Task: estimate the HSE06 on r2SCAN geometries result for an O atom (bonded to 1 In and 2 Ga; 3.14 Å from the defect) at an O vacancy holding one H (charge -1; as H on metal; the missing O was bonded to 1 In, 2 Ga and 1 Zn; nearest metals Zn at 1.9 Å, Ga at 1.9 Å, In at 2.5 Å, Ga at 2.9 Å and Ga at 3.1 Å) in InGaZnO₄ in the amorphous phase (remark: such values missed their lab check; a learned potential made the glass; it may ionize in a larger cell; metals trap two of the electrons, and in HSE06 such forms are almost never as stable as charge +1; includes a lasting rearrangement of the glass).
Answer: ¹⁷O QCC (C_Q) 5.96 MHz